Simulation summary

Formula & Symmetry & Method & Mean distance d_avg of the 6 nearest atoms from the Cl site [Å] \\
\hline
Rb₂KTlCl₄ & #10 & r2SCAN & 3.246 \\